Task: estimate the RPBE//rev-vdW-DF2 result for the reaction WH2Cp2* + O* → WH2(cyclo[CCHCHCHCH])(Cp)* + OH* on W(110) (remark: an adsorbate's ring lies on the surface, and has nearly left its metal).
Answer: activation barrier from the separately adsorbed reactants 1.60 eV

Task: estimate the optB88-vdW//rev-vdW-DF2 result for the reaction Pt(CH3)2(CO)2* + O* → Pt(CH3)2(CO)* + CO2* on Pt(111) (remark: the same calculation in rev-vdW-DF2 missed its lab check).
Answer: activation barrier from the separately adsorbed reactants 1.07 eV

Q: What does rev-vdW-DF2 give for the step Ru(CH2CHCHCH2)(CO)3* + O* → Ru(CO)3* + CH2CHCHCH2O* on Ru(0001) with a preadsorbed O coverage of 10.1 nm⁻² (1.59 nm² cell) (remark: this method missed its lab check on clean surfaces' barriers; a ligand is bound by another atom than usual; the barrier may be too low, as DFT didn't follow the whole path; a lower path may have been missed; only an estimate, as no saddle converged)?
A: The activation barrier from the separately adsorbed reactants is 2.47 eV.

Q: What does r2SCAN+rVV10//rev-vdW-DF2 give for the reaction Al(C2H5)* + H* → Al* + C2H6* on Al/Cu-terminated η2-CuAl(001) (axes b < c < a) (remark: the same calculation in rev-vdW-DF2 missed its lab check; a lower minimum lies just before the saddle)?
A: The activation barrier from the separately adsorbed reactants is 1.14 eV.

Q: What does optB88-vdW//rev-vdW-DF2 give for the step NH3* + O* → NH2* + OH* on Rh(111) with a preadsorbed O coverage of 9.9 nm⁻² (1.01 nm² cell) (remark: the same calculation in rev-vdW-DF2 missed its lab check on clean surfaces' barriers; the layer rearranges into a higher form than its reference, and a lower one may exist; the search may have missed a lower arrangement of the layer)?
A: The activation barrier from the separately adsorbed reactants is 1.50 eV.

Task: estimate the rev-vdW-DF2 result for Al(CH3)3* + RuF5* → Al(CH3)3F* + RuF4* on RuAl(110) (Al/Ru termination) (remark: this method missed its lab check; only an estimate, as no saddle converged).
Answer: activation barrier from the separately adsorbed reactants 0.81 eV

Q: What does optB88-vdW//rev-vdW-DF2 give for the Ni(111) surface reaction step Al(CH3)3Cl(s) + NiCl(s) → Al(CH3)2Cl(s) + Ni(CH3)Cl(s), with (s) denoting an adsorbed surface species (remark: the same calculation in rev-vdW-DF2 missed its lab check; a bond is so stretched that an adsorbate may be little more than its pieces; the path may rise further; the path may not begin at the reactant's pose; only an estimate, as no saddle converged)?
A: The activation barrier from the separately adsorbed reactants is 0.17 eV.

Task: estimate the optB88-vdW//rev-vdW-DF2 result for the surface step MoCl4* + H* → MoCl3* + HCl* on the Si-terminated Mo3Si(110) surface carrying 14.8 preadsorbed H per nm² (1.35 nm² cell) (remark: the same calculation in rev-vdW-DF2 missed its lab check on clean surfaces' barriers; an adsorbed state may be short-lived; the layer rearranges into a higher form than its reference, and a lower one may exist; the barrier may be too low, as DFT didn't follow the whole path; only an estimate, as no saddle converged).
Answer: activation barrier from the separately adsorbed reactants 2.72 eV

Q: What does RPBE//rev-vdW-DF2 give for the reaction NiCp2* + H* → Ni(Cp)* + CpH* on Al-terminated Ni2Al3(10-11) (remark: the path may rise further; only an estimate, as no saddle converged)?
A: The activation barrier from the separately adsorbed reactants is 2.11 eV.

Q: What does r2SCAN+rVV10//rev-vdW-DF2 give for the reaction Ir(acac)3* + O* → Ir(CH3C(O)CC(CH3)O)(acac)2* + OH* on Ir(211) precovered with 5.5 O per nm² (1.82 nm² cell, acac: acetylacetonate) (remark: the same calculation in rev-vdW-DF2 missed its lab check on clean surfaces' barriers; the layer rearranges into a higher form than its reference, and a lower one may exist; the search may have missed a lower arrangement of the layer)?
A: The activation barrier from the separately adsorbed reactants is 1.03 eV.

Task: estimate the optB88-vdW//rev-vdW-DF2 result for the reaction CoCl2* + Si* → CoCl* + SiCl* on Si-terminated CoSi2(111) precovered with 16.1 Si per nm² (1.12 nm² cell) (remark: the same calculation in rev-vdW-DF2 missed its lab check on clean surfaces' barriers; it may split as it lands; the barrier may be too low, as DFT didn't follow the whole path; DFT didn't follow the whole path).
Answer: activation barrier from the separately adsorbed reactants 0.26 eV

Q: What does r2SCAN+rVV10//rev-vdW-DF2 give for the reaction MoHCp(CO)3* + O* → MoH(CO)3* + cyclo[CH(O)CHCHCHCH]* on Mo(110) precovered with 11.4 O per nm² (1.75 nm² cell) (remark: the same calculation in rev-vdW-DF2 missed its lab check on clean surfaces' barriers; a bond is so stretched that an adsorbate may be little more than its pieces; it may split as it lands; the layer rearranges into a lower form than its reference; the layer has a lower arrangement that the search missed; the barrier may be far too high, as the path may not begin at the reactant's lowest pose; only an estimate, as no saddle converged)?
A: The activation barrier from the separately adsorbed reactants is 3.90 eV.

Q: What does rev-vdW-DF2 give for *SiH4 + *Cl → *SiH3 + *HCl over Si-terminated HfSi(210) (cell axes b < c < a) (remark: this method missed its lab check; the path's real top is probably higher; only an estimate, as no saddle converged; a reactant or product has no intact minimum)?
A: The activation barrier from the separately adsorbed reactants is 1.96 eV.

Q: What does rev-vdW-DF2 give for the reaction Mo(N(CH3)2)4* + H* → Mo(N(CH3)2)3* + HN(CH3)2* on Mo/Si-terminated tetragonal MoSi2(110) (remark: this method missed its lab check; the saddle is only one stage's, and another may be higher; DFT didn't follow the whole path)?
A: The activation barrier from the separately adsorbed reactants is 1.29 eV.

Task: estimate the rev-vdW-DF2 result for the elementary step MoO(OH)Cl2(ads) + H(ads) → MoOCl2(ads) + H2O(ads) on the Si-terminated (110) surface of Mo5Si3 (remark: this method missed its lab check; a bond is so stretched that an adsorbate may be little more than its pieces; close to its periodic image, so may depend on the cell's size; the barrier may be far too high, as the path may not begin at the reactant's lowest pose; only an estimate, as no saddle converged).
Answer: activation barrier from the separately adsorbed reactants 1.92 eV

Q: What does optB88-vdW//rev-vdW-DF2 give for the reaction ZrCp2* + H* → Zr(Cp)* + CpH* on Al-terminated D023-ZrAl3(110) (remark: the same calculation in rev-vdW-DF2 missed its lab check; the path may rise further; only an estimate, as no saddle converged)?
A: The activation barrier from the separately adsorbed reactants is 1.24 eV.

Q: What does r2SCAN+rVV10//rev-vdW-DF2 give for the reaction Ti(CH3CH(CH3)O)4* + H* → Ti(CH3CH(CH3)O)3* + CH3CH(CH3)OH* on Si-terminated C54-TiSi2(111) precovered with 13.2 H per nm² (1.82 nm² cell) (remark: the same calculation in rev-vdW-DF2 missed its lab check on clean surfaces' barriers; the surface itself rearranges; the layer rearranges into a lower form than its reference; the layer has a lower arrangement that the search missed; the layer rearranges into a higher form than its reference, and a lower one may exist; the search may have missed a lower arrangement of the layer; may include a further rebuilding of the surface; the barrier may be too low, as DFT didn't follow the whole path)?
A: The activation barrier from the separately adsorbed reactants is 1.82 eV.

Task: estimate the RPBE//rev-vdW-DF2 result for the surface reaction Hf(NH)F2(ads) + H(ads) → Hf(NH)F(ads) + HF(ads) on Hf/N-terminated HfN(100) (remark: freeing the products takes more than this barrier; a lower minimum lies just before the saddle; a reactant or product has no intact minimum).
Answer: activation barrier from the separately adsorbed reactants 2.67 eV

Task: estimate the rev-vdW-DF2 result for the reaction IrF2* + H* → IrF* + HF* on Si-terminated IrSi(011) (axes b < a < c) precovered with 10.2 F per nm² (1.57 nm² cell) (remark: this method missed its lab check on clean surfaces' barriers; the surface itself rearranges; the layer rearranges into a lower form than its reference; an adsorbed state may be short-lived; the layer has a lower arrangement that the search missed; the search may have missed a lower arrangement of the layer; may include a further rebuilding of the surface; the top lies below the separated reactants or products).
Answer: activation barrier from the separately adsorbed reactants 0.63 eV

Task: estimate the RPBE//rev-vdW-DF2 result for the reaction RhCl(CO)2* + H* → Rh(CO)2* + HCl* on Al/Rh-terminated RhAl(110) precovered with 11.9 H per nm² (1.01 nm² cell).
Answer: activation barrier from the separately adsorbed reactants 1.23 eV

Q: What does RPBE//rev-vdW-DF2 give for the reaction WO2Cl2* + Si* -> WO2Cl* + SiCl* on silicon-terminated tetragonal WSi2(112) precovered with 14.5 Si/nm² (1.24 nm² cell) (remark: the surface itself rearranges; the search may have missed a lower arrangement of the layer; only an estimate, as no saddle converged)?
A: The activation barrier from the separately adsorbed reactants is 1.30 eV and the energy of the transition state less that on the clean surface, both relative to the gas is 0.97 eV.

Q: What does rev-vdW-DF2 give for the reaction Ta(NH2)(Cp)* + H* → Ta(NH2)* + CpH* on N-terminated ε-TaN(10-11) (remark: this method missed its lab check; the surface itself rearranges; a much lower path may exist; the path's real top is probably higher; only an estimate, as no saddle converged)?
A: The activation barrier from the separately adsorbed reactants is 3.31 eV.